Simulation summary

- tetragonal Sc2In3 in P4/m, (100) surface, 3.5-Å-thick slab: r2SCAN meta-GGA average distance from each atom to its closest neighbor 2.967 Å, film thickness (nucleus to nucleus) 2.681 Å, closest atom–atom distance 2.949 Å
- rhombohedral YAgAl4Ge2 in R-3m, (11-20) surface, 10.5-Å-thick slab: r2SCAN meta-GGA average distance from each atom to its closest neighbor 2.604 Å, film thickness (nucleus to nucleus) 8.684 Å, closest atom–atom distance 2.545 Å
- TiNbMnRu in P4mm, (110) surface, 19.3 Å film: r2SCAN meta-GGA average distance from each atom to its closest neighbor 2.576 Å, film thickness (nucleus to nucleus) 17.42 Å, closest atom–atom distance 2.387 Å
- rhombohedral Ca2RhAl in R3m, (11-20) surface, 4.2-Å-thick slab: r2SCAN meta-GGA average distance from each atom to its closest neighbor 2.586 Å, film thickness (nucleus to nucleus) 3.067 Å, closest atom–atom distance 2.373 Å
- tetragonal Ti2Ag3 in P4/nmm, (100) surface, 8.3-Å-thick slab: r2SCAN meta-GGA average distance from each atom to its closest neighbor 2.776 Å, film thickness (nucleus to nucleus) 6.995 Å, closest atom–atom distance 2.668 Å
- SrZnAsF, (100) film, about 8 Å thick, with P for the outermost As: DFT (PBEsol) average distance from each atom to its closest neighbor 2.391 Å, thickness between the outermost atoms 6.263 Å, nearest-neighbour separation between a substitutional atom and the host film 2.325 Å
- Pd3Ni, (0001) film, ~9 Å thick, outermost Pd replaced by Co: DFT (PBEsol) average distance from each atom to its closest neighbor 2.456 Å, thickness between the outermost atoms 6.275 Å, nearest-neighbour separation between a substitutional atom and the host film 2.413 Å
- orthorhombic V2MoSi in Ama2, (110) surface, 3.8-Å-thick slab: r2SCAN meta-GGA average distance from each atom to its closest neighbor 2.377 Å, film thickness (nucleus to nucleus) 2.398 Å, closest atom–atom distance 2.249 Å
- cubic platinum disulfide (PtS2) in Fd-3m, (001) surface, 5.0-Å-thick slab: r2SCAN meta-GGA average distance from each atom to its closest neighbor 2.327 Å, film thickness (nucleus to nucleus) 2.582 Å, closest atom–atom distance 2.304 Å
- tetragonal V5Cr4Zn in P4/mmm, (101) surface, 5.7-Å-thick slab: r2SCAN meta-GGA average distance from each atom to its closest neighbor 2.339 Å, film thickness (nucleus to nucleus) 4.913 Å, closest atom–atom distance 2.229 Å
- orthorhombic TlCdBr3 in Pnma, (010) surface, 4.1-Å-thick slab: DFT (PBEsol) average distance from each atom to its closest neighbor 2.688 Å, film thickness (nucleus to nucleus) 3.354 Å, closest atom–atom distance 2.561 Å
- tetragonal SrNi4Ga2 in I4/mcm, (101) surface, 13.1-Å-thick slab: r2SCAN meta-GGA average distance from each atom to its closest neighbor 2.456 Å, film thickness (nucleus to nucleus) 12.33 Å, closest atom–atom distance 2.281 Å